DFT results

With PBE0-D3(BJ)//ωB97X-D3(BJ), we obtain for the product complex of the gas-phase reaction Hf(CH3)2Cp2 + Si(OH)3(Si(OH)3) → Hf(Si(OH)3)(CH3)Cp2 + Si(OH)3(CH3) (singlet; second reactant: a molecular model of an oxygen vacancy, which is an Si-Si bond; surface modeled: silica) (remark: not checked against measurements) an enthalpy change from the free reactants at 298 K of -104.0 kJ/mol. With PBE0-D3(BJ)//ωB97X-D3(BJ), we obtain for the Ga(C₂H₅)₃···Cl pre-reaction complex for gas-phase abstraction leading to Ga(CH₃CH)(C₂H₅)₂ + HCl (doublet) (remark: not checked against measurements) an enthalpy change from the free reactants at 298 K of -215.3 kJ/mol. With ωB97M-V//ωB97X-D3(BJ), we obtain for the reactant complex of the gas-phase ligand exchange TaH3Cl2 + SiH4 → TaH4Cl + SiH3Cl (singlet) (remark: not checked against measurements) an enthalpy change from the free reactants at 298 K of -8.9 kJ/mol. Calculations on the product complex of the gas-phase ligand exchange Sb(N(CH3)2)3 + BH3 → SbH(N(CH3)2)2 + BH2N(CH3)2 (singlet) with PBE0-D3(BJ)//ωB97X-D3(BJ) (remark: not checked against measurements) yield an enthalpy change from the free reactants at 298 K of -230.9 kJ/mol. Calculations on the reactant complex of the gas-phase abstraction Ta((CH3)3CN)(N(CH3)2)3 + OH → Ta(CH3C(CH2)(CH3)N)(N(CH3)2)3 + H2O (doublet) with PBE0-D3(BJ)//ωB97X-D3(BJ) (remark: not checked against measurements) yield an enthalpy change from the free reactants at 298 K of -211.8 kJ/mol. With r2SCAN-D4//ωB97X-D3(BJ), we obtain for the reactant complex of the gas-phase abstraction Ti(CH3CH(CH3)O)4 + H → Ti(CH3CH(CH3)O)3(CH3C(CH3)O) + H2 (doublet) (remark: not checked against measurements) an enthalpy change from the free reactants at 298 K of -2.9 kJ/mol. Calculations on the product complex of the gas-phase ligand exchange SnH2(CH3)2 + AlH3 → SnH3(CH3) + AlH2(CH3) (singlet) with PBE0-D3(BJ)//ωB97X-D3(BJ) (remark: not checked against measurements) yield an enthalpy change from the free reactants at 298 K of -59.0 kJ/mol. With PW6B95-D3(BJ)//ωB97X-D3(BJ), we obtain for the pre-reactive complex of the abstraction Al(CH₃)₂Cl + CF₃ → Al(CH₂)(CH₃)Cl + CHF₃ in the gas phase (doublet) (remark: not checked against measurements) an enthalpy change from the free reactants at 298 K of -14.2 kJ/mol. Calculations on the pre-reactive complex of the abstraction ZrF₄ + GeH₃ → ZrF₃ + GeH₃F in the gas phase (doublet) with PW6B95-D3(BJ)//ωB97X-D3(BJ) (remark: not checked against measurements) yield an enthalpy change from the free reactants at 298 K of -14.8 kJ/mol. Calculations on an intermediate of the gas-phase protolysis Ti(N(CH3)2)3Cp + HCOOH → Ti(N(CH3)2)2(HCOO)Cp + HN(CH3)2 (singlet, whose only reacting bonds are the old Ti-N and the new H-N) with ωB97M-V//ωB97X-D3(BJ) (remark: not checked against measurements) yield an enthalpy change from the free reactants at 298 K of -59.9 kJ/mol. With PBE0-D3(BJ)//ωB97X-D3(BJ), we obtain for an intermediate of the gas-phase ligand exchange Sc(Me-amd)3 + AlH3 → ScH(Me-amd)2 + AlH2(Me-amd) (singlet, with both the old and the new bonds; Me-amd: N,N'-dimethylacetamidinate) (remark: not checked against measurements) an enthalpy change from the free reactants at 298 K of -166.1 kJ/mol. With ωB97M-V//ωB97X-D3(BJ), we obtain for the pre-reactive complex for the protonolysis reaction Si(CH₃)₂(OH)₂ + H₂O → Si(CH₃)(OH)₃ + CH₄ in the gas phase (singlet) (remark: not checked against measurements) an enthalpy change from the free reactants at 298 K of -26.6 kJ/mol.